DFT results

| crystal | space group | case | functional | result |
|---|---|---|---|---|
| BaZrSiO5 | C2/c | neutral Zr vacancy, 32-atom cell | r2SCAN | computed width of the largest electronic gap close to EF 3.031 eV; computed energy separation between the highest filled and lowest empty states 0.896 eV |
| ordered W0.5Mo0.5Al5 | P312 | point defect Zn_Al (site 1 of 5), 1 in 30 | r2SCAN | lattice parameter a 4.869 angstrom; lattice parameter c 8.814 angstrom; doped-site bond distance d_avg, averaged over the 12 nearest neighbours 2.770 angstrom; ΔV/V (per-atom volumes) -0.061 % |